compound  space group  system  method  result
Mn2Se3  P21/m  -  DFT-HSE06  net magnetization 1.60 μB per atom
V2FeCo3 intermetallic  C2  -  DFT-PBEsol  cell volume per atom 11.0 Å³ per atom
titanium niobium carbide TiNbC  P3m1  P3m1 atomic arrangement with 50% mixed pairs  DFT-PBEsol  average DOS within approximately ±0.4 eV of the Fermi level 0.790 states/eV per atom; total energy with respect to the P-3m1 configuration with 12% unlike-atom pairs 4.724 meV atom⁻¹
Mg2Zr3O8  C2/m  -  DFT-PBEsol  calculated lowest direct band-gap energy E_dir 3.995 eV
Fe5Ir intermetallic  Cmmm  -  DFT-PBEsol  maximum first-shell Ir–neighbour separation r_max 2.502 Å
RhCu2 intermetallic  Cmcm  -  AM05  formation enthalpy 0.09 eV atom⁻¹
nickel germanide Ni3Ge4  R-3m  -  SevenNet-l3i5 (machine-learned potential)  lowest zone-center optical phonon frequency (negative if imaginary) 84.30 cm^-1
Ga3B2Sb5  I-4m2  -  PET-OMat-S (machine-learned potential)  cell volume per atom 24.9 Å³ per atom
Ru2RhNi2Ga5  R-3m  -  PET-OMat-S (machine-learned potential)  cell volume per atom 13.4 Å³ per atom
C3H12AlN  R3m  -  HSE06+D3  calculated lowest direct band-gap energy E_dir 6.820 eV
ordered Ga0.5Al0.5P0.625As0.375  Pmm2  under 8 GPa  mBJ  energy at which optical absorption first reaches 10 per micrometre 3.646 eV; reflectance (589 nm) 25.47 %; refractive index at 589 nm 3.038; k at 589 nm 0.001; refractive index at 193 nm 2.000
GaCl3  P-1  -  r²SCAN+D3(BJ)  energy at which optical absorption first reaches 10 per micrometre 5.342 eV; reflectance (589 nm) 7.732 %; refractive index at 589 nm 1.770; k at 589 nm 0.000; refractive index at 193 nm 2.026; k at 193 nm 0.266